Within r2SCAN, tetragonal Ta8Ni3C in P422 (in the Ta8Si3C lattice) is found to have a mean density of states in a window of roughly ±0.4 eV centred on EF of 0.786 states/eV per atom.
Within PBEsol, Rb4ZnSb2 in R-3m (remark: doubtful) is found to have a static dielectric constant ε0 of 8.5.
Within r2SCAN, monoclinic InNbO4 in C2/m (in the GaNbO4 lattice) is found to have a calculated minimum direct band gap of 4.412 eV.
Within LDA, InSbS3 in Cmc21 is found to have a mh* (harmonic average over directions) of 0.491 m_0.